Compound & System & Method & Remark & Result \\
\hline
capacitor at V = 0 (film: wurtzite GaN (0001), both electrodes: TaN (111) with N termination) & single-domain slab with 8 cation planes, rock-salt-structured TaN strained to match it, abrupt contacts, planes indexed in the direction of the polarization & r2SCAN+rVV10 & not checked against measurements; an electrode reconstructed & density of states at the Fermi level in cation plane 1 0.0032 per eV per cation; density of states at the Fermi level in cation plane 2 0.00052 per eV per cation; density of states at the Fermi level in cation plane 3 0.00012 per eV per cation; density of states at the Fermi level in cation plane 4 5.7e-05 per eV per cation; density of states at the Fermi level in cation plane 5 0.00011 per eV per cation; density of states at the Fermi level in cation plane 6 0.00035 per eV per cation \\
B-tantala & tin replacing tantalum (Sn_Ta) & HSE06 & the host's gap is unsure; not checked against measurements & transition level above valence band (0/-1) 0.93 eV; transition level below conduction band (0/-1) 3.83 eV \\
a single Cu adatom on bare InAs(110) & - & r2SCAN+rVV10 & - & distance to the nearest As atom (at the easiest hop's saddle) 2.50 Å; height above the clean surface's outermost atom (at the easiest hop's saddle) -0.46 Å; Bader charge (at the easiest hop's saddle) 0.07 e; magnitude of its Hirshfeld spin moment (at the easiest hop's saddle) 0.18 μB \\
a shorted capacitor of wurtzite AlN (0001) between Co-ended CoAl(001) electrodes & 8 cation planes thick, CsCl-type CoAl strained to fit the film, abrupt single-domain model, at the interface that the polarization points toward & r2SCAN+rVV10 & not checked against measurements & areal density of contacts from the film's N to the electrode's Co 5.1 per nm²; shortest length of contacts from the film's N to the electrode's Co 2.32 Å; mean length of contacts from the film's N to the electrode's Co 2.32 Å; areal density of contacts from the film's Al to the electrode's Co 34.3 per nm²; shortest length of contacts from the film's Al to the electrode's Co 2.35 Å; mean length of contacts from the film's Al to the electrode's Co 2.51 Å \\